Computed values

CaCrO<sub>2</sub> (P4/mmm) / LDA (VWN) (remark: not the ground state) / calculated VBM–CBM gap 0.00 eV
BaPdIrSi2 (I-4m2) / HSE / calculated VBM–CBM gap 0.00 eV
rock salt InP / MS2 / calculated VBM–CBM gap 0.00 eV [expt.: InP (cubic (-43m), F-43m): band gap = 1.35 eV]
alpha-B (R-3m), uniaxial strain ∥ [11-20]: +1.6% / vdW-DF-C09 / calculated VBM–CBM gap 1.53 eV [expt.: unstrained B (β-B, R-3m): band gap = 1.5 eV]